r2SCAN meta-GGA gives tetragonal ordered TaGa1.5Al1.5 in P-4m2 (face: (1 1 2), rich: Ga) a surface formation energy of the most stable termination of the (112) facet at the upper limit of the gallium chemical potential of 1.37 J/m^2. r2SCAN meta-GGA gives interstitial B in Ni2Si3 in P63/mmc (remark: with one Ni atom pushed out of its site, with the framework broken) an interstitial boron binding energy of -1.38 eV.